{"formula": "monoclinic Ba8AuZn2", "sg": "C2/m, monoclinic", "xc": "r2SCAN", "resistivity times mean free path along worst axis [×10⁻¹⁶ Ω m²]": 77.3, "spin polarisation of current [%]": -8}
{"formula": "Li2ZrF6", "sg": "P-31m", "xc": "GW (G0W0 from r2SCAN)", "computed least direct gap [eV]": 11.69, "quasiparticle weight at valence top": 0.80, "quasiparticle weight at conduction bottom": 0.85, "computed band gap with spin-orbit coupling [eV]": 11.57, "computed least direct gap with spin-orbit coupling [eV]": 11.68}
{"formula": "monoclinic In2ZrBr4Cl2", "sg": "C2/m, monoclinic", "xc": "r2SCAN+rVV10", "electrons per atom (filled shells, In 5s)": 2.0, "band centre from the valence band top (filled shells, In 5s) [eV]": -2.10, "electrons per atom (filled shells, In 5p)": 0.7, "electrons per atom (filled shells, Zr 4d)": 2.5, "electrons per atom (filled shells, Br 4p)": 5.3, "band centre from the valence band top (filled shells, Br 4p) [eV]": -2.20}
{"formula": "BaSb2O4", "sg": "C2/m", "case": "121Sb Mössbauer spectrum", "xc": "r2SCAN+rVV10", "mean isomer shift against InSb [mm/s]": -2.25}
{"formula": "triclinic C16H14F2O3S", "sg": "P1, triclinic", "xc": "r2SCAN+rVV10", "electron density of states mass [m_e]": 3.5, "effective density of conduction states at 300 K [per cm³]": 1.7e+20, "distance to the next conduction band [eV]": 0.17, "hole density of states mass [m_e]": 12, "effective density of valence states at 300 K [per cm³]": 9.8e+20, "distance to the next valence band [eV]": 0.30}
{"formula": "orthorhombic ZnRu(NH3)4(NO)(OH)Cl4", "sg": "Cmc2_1, orthorhombic", "xc": "r2SCAN+rVV10", "nearest neighbours (O–H) [Å]": 0.97, "nearest neighbours (N–H) [Å]": 1.02, "nearest neighbours (O–N) [Å]": 1.15, "nearest neighbours (Ru–N) [Å]": 1.74, "nearest neighbours (Zn–Cl) [Å]": 2.25}
{"formula": "Ba2Mg3Si4", "sg": "C2/m", "xc": "r2SCAN", "states at the Fermi level [per eV per atom]": 0.17}
{"formula": "orthorhombic Ca4PdAg3", "sg": "Pmm2, orthorhombic", "xc": "r2SCAN", "shear modulus [GPa]": 18.2, "Young's modulus [GPa]": 47.6, "Poisson ratio": 0.31, "density [g/cm³]": 4.73, "hydrostatic bulk modulus [GPa]": 41.2, "universal anisotropy index": 0.42}
{"formula": "Rb2PuSe3", "sg": "C2/m", "xc": "r2SCAN+rVV10", "effective density of valence states at 300 K [per cm³]": 3.3e+20, "distance to the next valence band of its spin [eV]": 0.00, "distance to the valence top of the other spin [eV]": 0.37}
{"formula": "monoclinic Y6BTe5", "sg": "C2/m, monoclinic", "xc": "r2SCAN+rVV10", "interband ε2 (0.5 eV)": 10, "interband ε2 (0.75 eV)": 3.5, "interband ε2 (1 eV)": 4.1, "interband ε2 (1.25 eV)": 4.9, "interband ε2 (1.5 eV)": 4.0, "interband ε2 (2 eV)": 6.2}
{"formula": "paratellurite (tellurium(IV) oxide)", "lab value": "bulk modulus 45 GPa (paratellurite, 298 K, adiabatic)", "xc": "r2SCAN", "gap slope with pressure [meV/GPa]": 26.0, "computed gap slope with log volume [eV]": -1.03, "computed least direct gap slope with log volume [eV]": -1.28, "hydrostatic bulk modulus [GPa]": 39.6}
{"formula": "triclinic Ba2GaHP4O14", "sg": "P-1, triclinic", "xc": "r2SCAN", "bulk over shear modulus": 2.01, "longitudinal sound speed [km/s]": 5.15, "transverse sound speed [km/s]": 2.82, "mean sound speed [km/s]": 3.14, "Debye temperature [K]": 401, "minimum lattice thermal conductivity [W/(m K)]": 1.1}